compound & symmetry & system & method & remark & result \\
\hline
wurtzite AlN & P63mc & interstitial Zn, neutral, 1e20 defects/cm³, averaged over directions & r2SCAN + T-matrix and Boltzmann transport & this method missed its lab check & lattice thermal conductivity κ$_{L}$ at room temperature for a boundary mean free path of 20 nm 25.1 W/m-K; lattice thermal conductivity κ$_{L}$ at room temperature for a boundary mean free path of 100 nm 46.7 W/m-K; lattice thermal conductivity κ$_{L}$ at room temperature for a boundary mean free path of 1000 nm 70.2 W/m-K \\
Si3Ge (P-4m2) with Ga on 2.08% of the Si sites (7.5×10²⁰ cm⁻³) & - & ordered alloy, periodic array of neutral dopants, site beside 2 Si and 2 Ge, at the undoped r2SCAN lattice, site symmetry mm2, no spin-orbit coupling & TASK on r2SCAN geometries & the same calculation in HSE06 missed its lab check; another form is close in energy, and other methods may prefer it & computed hole-induced band gap change in the pristine host (jellium model, equal carrier density) 0.017 eV; optical effective mass for the same hole doping modelled by a uniform neutralising background instead of dopants 0.316 m_e; unscreened plasma energy E$_{p}$ of the host crystal with the same hole density compensated by jellium instead of dopant ions 1.81 eV \\
gas-phase dissociation WOCl4(PMe3) → WOCl3(PMe3) + Cl & - & - & ωB97M-V//ωB97X-D3(BJ) & not checked against measurements & bond strength (BDE, 0 K) 2.06 eV \\
CCHCHCO* + O* -> CCCHCO* + OH* on Mo (110) & - & - & harmonic transition-state theory on rev-vdW-DF2 & this method missed its lab check on barriers & common logarithm of the rate constant of the forward reaction in s⁻¹ per site, at 200 °C and unit coverages -7.3; common logarithm of the rate constant of the forward reaction in s⁻¹ per site, at 300 °C and unit coverages -3.7; common logarithm of the rate constant of the forward reaction in s⁻¹ per site, at 400 °C and unit coverages -1.2; log10 of the reverse rate constant in s⁻¹ at 300 °C, per site at unit coverages 5.8 \\
bare amorphous InGaZnO4 & - & O atom (bonded to C, and to Zn of the surface) of intact adsorbed Mo(CO)6, coverage 0.86 per nm² & HSE06 ΔSCF on r2SCAN+rVV10 geometries & not checked against measurements; one small patch, and a learned potential made the glass & core-level O 1s binding-energy shift (relative to O bonded to C in gaseous hexacarbonylmolybdenum) -0.05 eV \\
monoclinic HfO$_{2}$ & P2$_{1}$/c & ruthenium interstitial, total magnetization (μB): 2 for q = +2, 1 for q = +1 & DFT (r2SCAN) & the spin is unsure; such values missed their lab check & Franck–Condon relaxation energy in charge state +2 after a vertical transition from charge state +1 0.82 eV; Huang–Rhys factor on the q = +2 potential energy surface, starting from the q = +1 structure 17; ħΩ (charge +2, +2/+1 configuration coordinate) 39 meV; Franck–Condon relaxation energy in charge state +1 after a vertical transition from charge state +2 0.81 eV; Huang–Rhys factor on the q = +1 potential energy surface, starting from the q = +2 structure 17; ħΩ (charge +1, +2/+1 configuration coordinate) 38 meV \\
gas-phase dissociation Se(NH2)(OiPr) → Se(NH2) + OiPr & - & - & B2GP-PLYP-D3(BJ)//ωB97X-D3(BJ) & not checked against measurements & bond strength (BDE, 0 K) 2.30 eV \\
Ti(NH$_{2}$)Br$_{2}$ adsorbate on the N/Ti-terminated TiN(100) facet & - & - & optB88-vdW//rev-vdW-DF2 & the same calculation in rev-vdW-DF2 missed its lab check & formation energy (reference phases: Ti(s), HBr(g), NH$_{3}$(g), H$_{2}$(g)) -5.67 eV \\
Co solute at the Σ9 (221)[1-10] STGB in fcc Cu & - & replacing Cu, 1.3 solute atoms per nm² & PBEsol + Landauer transport & the same calculation in r2SCAN missed its lab check on pure metals' clean boundaries; the solute hardly binds there; the solute's site lies off the boundary plane; what a magnetic solute adds depends strongly on the functional; may not be converged & spin-up specific resistance 0.515 fΩ m²; spin-down RA product 0.984 fΩ m² \\
aqueous cleavage of the Ti-N bond of Ti(NH2)3-NHTi(NH2)3 (a cluster model of a nitrogen-rich nitride of Ti) by HF with H3O⁺ & - & route starting with metal binding of the new group, in 1 M pre-associated etchant with 3 extra explicit solvent waters & PBE0-D3(BJ)/SMD//B3LYP-D4 & this method missed its lab check; includes the metal's uptake of water; the metal may hold too few waters; forms with a further bridge, which can be much lower, were left out & Gibbs free energy of association of the separated reactants into the reactant complex at 25 °C -506.6 kJ/mol; G$_{rel}$ of the 1st TS (forming Ti–F bond, 25 °C, zero at separated reactants) -479.1 kJ/mol; G(first intermediate) − G(separated reactants) at 25 °C (intermediate with the bond intact and a new non-water group on the metal) -547.8 kJ/mol; relative Gibbs energy of TS2 (2 H transfers, 25 °C, separated reactants = 0) -441.7 kJ/mol; ΔG(IM2) relative to isolated reactants (bond unbroken, new metal-bound group other than H₂O, T = 25 °C) -482.0 kJ/mol; free energy of the product complex with respect to the isolated reactants at 25 °C -582.3 kJ/mol \\
loss of one H atom from adsorbed CH$_{3}$CHCH to the Al/Co-terminated CoAl(110) surface, leaving CH$_{3}$CHC* and H* & - & - & RPBE//rev-vdW-DF2 & not checked against measurements & reaction energy for separately adsorbed reactants and products -0.44 eV \\
Si on C's site near the interface of SiO2 on the polar faces of 4H-SiC & - & 3.8 Å into the 4H-SiC from interface 1, the Si face, (0001), of 4H-SiC against SiO2, at a site bonded to 4 Si & HISS & one site in one model; the same calculation in HSE06 missed its lab check & E(+1/0) − E$_{V}$ in terms of the 4H-SiC valence band edge 0.40 eV \\
reaction Al(Cp)* → Al* + (Cp)* on Al/Ir-terminated IrAl(110) & - & - & optB88-vdW//rev-vdW-DF2 & the same calculation in rev-vdW-DF2 missed its lab check & energy barrier for the surface reaction from the adsorbed initial state 1.21 eV; E$_{TS}$ relative to the gas-phase reactant -2.07 eV \\
monoclinic (P21/c) ZrO2 with Ti on 6.25% of the cation sites & - & clamped to the polar phase's (001) plane at +3% biaxial strain, in its own lowest orientation, one quasi-random Zr30Ti2O64 cell & DFT (LDA) & not checked against measurements & direction-averaged clamped-strain static permittivity 20.7; clamped out-of-plane static permittivity, with the long and twofold axes both in the film plane 23.4; average high-frequency dielectric constant ε$_{∞}$ 5.39; lowest eigenvalue of the clamped static dielectric tensor 17.2; intermediate principal value of the clamped static dielectric tensor 21.5; largest principal low-frequency dielectric constant, clamped (fixed strain) 23.5 \\
electron-induced dipolar dissociation of gaseous RuClBr$_{2}$ into Br⁻ and RuClBr⁺ & - & - & B2GP-PLYP-D3(BJ)//ωB97X-D3(BJ) & not checked against measurements & 0 K thermochemical threshold energy 8.24 eV \\
gas-phase dissociative electron attachment e⁻ + TeCl(SMe) → Te(SMe) + Cl⁻ & - & - & B2GP-PLYP-D3(BJ)//ωB97X-D3(BJ) & not checked against measurements & 0 K thermochemical threshold energy -0.97 eV \\
W & Im-3m & free-standing 3.02 nm thick (111) film, 33 atomic layers, 300 K, current along [1-21] & DFT (r2SCAN) & not checked against measurements & ballistic electrical conductance per unit width with a rigid -0.2 eV shift of the Fermi level 16.9 G₀/nm; ballistic electrical conductance per unit width with a rigid -0.1 eV shift of the Fermi level 17.5 G₀/nm; ballistic electrical conductance per unit width with a rigid +0.1 eV shift of the Fermi level 16.2 G₀/nm; ballistic electrical conductance per unit width with a rigid +0.2 eV shift of the Fermi level 17.0 G₀/nm \\
amorphous indium gallium zinc oxide with an atomic ratio of In:Ga:Zn = 2:1:1 & - & Ga atom (bonded to 5 O; to 4 O without the defect; 2.39 Å from the defect) at interstitial H (charge -1; as a hydroxyl; nearest metals Ga at 2.4 Å, Zn at 2.6 Å, Ga at 2.6 Å, Ga at 2.6 Å and In at 2.9 Å) & LAK on r2SCAN geometries & such values missed their lab check; a learned potential made the glass; the structure isn't a minimum in HSE06; metals trap two of the electrons, and in HSE06 such forms are almost never as stable as charge +1; includes a lasting rearrangement of the glass & quadrupole interaction constant C_Q of the ⁷¹Ga nucleus 22.4 MHz \\
F adsorption on bare α-MoO$_{3}$(010) & - & θ = 0.77 nm⁻² & r2SCAN+rVV10 & - & shortest F-Mo bond length between adsorbate and surface 1.98 Å \\
amorphous In-Ga-Zn oxide (In:Ga:Zn = 2:1:2) & - & O atom (bonded to 2 In and 1 Ga; 2.70 Å from the defect) at interstitial H (charge -1; as H on metal; nearest metals In at 1.8 Å, In at 2.0 Å, In at 3.0 Å, Ga at 3.0 Å and Zn at 3.2 Å) & HSE06 on r2SCAN geometries & such values missed their lab check; a learned potential made the glass; usually not the lowest form at this charge & ¹⁷O C_Q 5.36 MHz \\
wurtzite ZnO & P63mc & Au on Zn's site, charge +2, spin 1/2, about Cs symmetry, nucleus: Au with 5 O at 2.01 to 2.31 Å, part of the defect, 2.31 Å from the atom with the most spin & DD-PBE0 on HSE06 geometries & transition-metal guests' couplings missed their lab check; the orbital term is left out, and may be large & A$_{iso}$(¹⁹⁷Au) -20.4 MHz; gold-197 anisotropic hf parameter b (A∥ = a + 2b) 10.9 MHz \\
amorphous Al$_{2}$O$_{3}$ with 7.2×10¹⁴ OH/cm² & - & bis(cyclopentadienyl)ruthenium adsorbed, supercell area of 1.11 nm² & transition-state theory on r2SCAN+rVV10 & not checked against measurements; one patch of a glass that a learned potential made; the slab has a lower form & activation energy of non-dissociative desorption at 250 °C (Arrhenius) 0.78 eV; log10 of the desorption prefactor of the molecularly adsorbed species in s⁻¹ at 250 °C 16.4; log10(k$_{des}$/s⁻¹) for molecular desorption at 150 °C 7.1; log10(k$_{des}$/s⁻¹) for molecular desorption at 250 °C 8.9; log10(k$_{des}$/s⁻¹) for molecular desorption at 350 °C 10.1; log10(k$_{des}$/s⁻¹) for molecular desorption at 450 °C 10.9 \\
a free-standing (100) film of 6 cation layers cut from polar orthorhombic (Pca21) ZrO2 & - & polar axis c, with 1 × (O added as a peroxide) on each face per 26 Å² cell & r2SCAN+rVV10 & not checked against measurements & parent-crystal ΔE vs. bulk monoclinic (P21/c) 34.8 meV per cation \\
the transition state in the aqueous cleavage of the Ti-N bond of Ti(NH2)3-NHTi(NH2)3 (a cluster model of a nitrogen-rich nitride of Ti) by water & - & 3 further explicit waters, in pure water, hydrolysis; at this point: Ti-N breaks & ωB97M-V/SMD//B3LYP-D4 & - & Ti–N(leaving group) Wiberg bond index 0.06; IAO charge on the central Ti atom 1.27 e; IAO charge on the leaving N -1.03 e \\
amorphous SiO2 with 4.1 OH per nm² & - & etch step (*O)SiF3 + PF5(g) → *OPF4 + SiF4(g) (PF5 breaking the last Si-O back bond; once the site has reacted with 2 HF), at the Si that starts bonded to F at 1.56, F at 1.57, F at 1.57 and O at 1.60 Å, whose 1.60 Å bond breaks, 1.45 nm² cell & r2SCAN+rVV10 & one patch of a glass that a learned potential made; one site of one small amorphous model; the surface is metastable, as it has a lower form; charges from the smooth valence density & net atomic charge of the reacting Si in the TS from Bader analysis 3.30 e; net atomic charge of the reacting O in the TS from Bader analysis -1.57 e; net atomic charge of the reacting P in the TS from Bader analysis 3.84 e; net atomic charge of the reacting F in the TS from Bader analysis -0.81 e \\
H$_{2}$F$_{3}$⁻ attack on Si(OSiH$_{3}$)$_{3}$–H (molecular model of native silicon oxide) in water with rupture of the Si–H bond & - & 3 added explicit waters, c(etchant) = 1 mol/L, along the associative path & ωB97M-V/SMD//B3LYP-D4 & this method missed its lab check; B3LYP-D4 and ωB97M-V disagree, so the saddle may be misplaced & gas-phase electronic contribution to ΔG‡ at 25 °C -9.7 kJ/mol; implicit solvation term in ΔG‡ (25 °C) 4.7 kJ/mol; ZPE part of the Gibbs barrier (25 °C) 9.6 kJ/mol; thermal enthalpy part of the Gibbs energy barrier at 25 °C -7.0 kJ/mol; −TΔS contribution to ΔG‡ at 25 °C 79.0 kJ/mol \\
gas-phase reaction AlMe3(CO) → AlMe3 + CO & - & - & r2SCAN-D4//PBE0-D3(BJ) & this method missed its lab check & bond dissociation enthalpy (BDE) at 298 K 39.7 kJ/mol \\
polar orthorhombic (Pca21) Hf0.5Zr0.5O2 with Ba on 3.12% of the cation sites and compensating vacancies on 1.56% of the O sites & - & (001) film at -2% biaxial strain, one quasi-random Zr16Hf15BaO63 cell, single domain, axis 1 the long one and 3 along the polarization as counted from fluorite & r2SCAN+rVV10 & functionals disagree widely & clamped-ion piezoelectric constant e33 0.63 C/m²; e33^int -1.61 C/m² \\
cleavage of hydrogen from surface-bound CH$_{3}$CH$_{2}$CH$_{2}$, with CH$_{3}$CH$_{2}$CH and H both staying adsorbed, on C54-TiSi$_{2}$(111) terminated by silicon & - & - & harmonic transition-state theory on r2SCAN+rVV10//rev-vdW-DF2 & the same calculation in rev-vdW-DF2 missed its lab check on barriers & 200 °C forward rate constant, log10(k/s⁻¹) 4.4; 300 °C forward rate constant, log10(k/s⁻¹) 5.9; 400 °C forward rate constant, log10(k/s⁻¹) 6.9; log10 of the reverse rate constant in s⁻¹ at 300 °C, per site at unit coverages 9.0 \\
the reaction Al(Me-amd)I* → AlI* + Me-amd* on Al/Rh-terminated RhAl(110) & - & Me-amd: N,N'-dimethylacetamidinate & harmonic transition-state theory on optB88-vdW//rev-vdW-DF2 & the same calculation in rev-vdW-DF2 missed its lab check on barriers; DFT didn't follow the whole path & log10 of the reverse rate constant in s⁻¹ at 300 °C, per site at unit coverages 11.8 \\
gaseous RuI(CO)2 & - & name: dicarbonyliodoruthenium & binary-encounter-Bethe (BEB) theory on Hartree-Fock orbitals with an ωB97M-V threshold & not checked against measurements; Hartree-Fock's electronic state may differ from DFT's & Maxwellian-averaged ionization rate coefficient at an electron temperature of 2 eV 7.5e-16 m³/s; Maxwellian-averaged ionization rate coefficient at an electron temperature of 3 eV 4.9e-15 m³/s; Maxwellian-averaged ionization rate coefficient at an electron temperature of 5 eV 2.6e-14 m³/s; Maxwellian-averaged ionization rate coefficient at an electron temperature of 10 eV 1.2e-13 m³/s \\
cuprite (Cu$_{2}$O) & - & tantalum-for-copper substitution & hybrid DFT (HSE06) & a charge may not be stable & zero-phonon energy for hole capture at a centre of charge 0 1.20 eV; lattice relaxation energy for hole capture by the 0 charge state 1.08 eV; ⟨ħω⟩ (h⁺ capture, initial q = 0) 10 meV; S (Huang–Rhys, lower bound) for h⁺ capture at q = 0 106.0; ΔE$_{b}$ (classical, nonradiative hole capture, q = 0) 0.00 eV \\